Simulation summary

Pca2_1 HfO2 (001) slab in vacuum (6 cation layers), polar axis c, with 1 × (NH2⁻ added on the positive face and H⁺ added on the negative face) per 26 Å² cell by r²SCAN+rVV10 (remark: not checked against measurements; rough, as the bare film leaves this phase) => ΔE_rxn per pair of charges added to the faces (clean-slab reference, NH3 consumed, exothermic if negative) -0.564 eV
gaseous SiMe3(StBu), name: (tert-butanethiolato)trimethylsilane by binary-encounter-Bethe (BEB) theory on Hartree-Fock orbitals with an ωB97M-V threshold (remark: not checked against measurements) => ionization rate constant K_iz for Maxwellian electrons at T_e = 2 eV 7e-16 m³/s, ionization rate constant K_iz for Maxwellian electrons at T_e = 3 eV 5.3e-15 m³/s, ionization rate constant K_iz for Maxwellian electrons at T_e = 5 eV 3.4e-14 m³/s, ionization rate constant K_iz for Maxwellian electrons at T_e = 10 eV 1.8e-13 m³/s
an O vacancy near the interface of amorphous Al2O3 on amorphous InGa3Zn2O8, 1.1 Å into the amorphous InGa3Zn2O8 from interface 1, total charge 0, reaction: the O vacancy + H2 → 2 H on its cations by r²SCAN (remark: one path at one site in one model; only H's modes are counted; not checked against measurements) => ΔE_ZPE‡ (forward, H) -0.118 eV, zero-point correction to the forward migration or reaction barrier for ²H -0.083 eV, zero-point correction to the reverse barrier with hydrogen -0.126 eV, ZPE correction to the reverse activation energy (D) -0.089 eV, ΔZPE of reaction for H 0.008 eV, difference in zero-point energy between products and reactants, with deuterium 0.006 eV
beta-Si3N4 [P63/m, hexagonal], Ti–H defect pair (Ti_{Si}–H_{i}), charge +1, C1 symmetry by HSE06 at r²SCAN's lattice => d(H–N) at the defect 1.068 angstrom, H···A distance (A = nearest acceptor faced by the defect H, here N) 1.642 angstrom